First-principles data

| formula | case | theory | remark | isotropic part of the manganese-55 hyperfine interaction [MHz] | axial hyperfine constant b(⁵⁵Mn) (A∥ = A_iso + 2b) [MHz] |
|---|---|---|---|---|---|
| α-GaN | Cd_Ga-Mn_Ga pair, charge -1, spin 2, about Cs symmetry, nucleus: Mn with 4 N at 1.87 to 2.01 Å, part of the defect and with the most spin | HSE | transition-metal guests' couplings missed their lab check; the orbital term is left out, and may be large | -101 | -19.9 |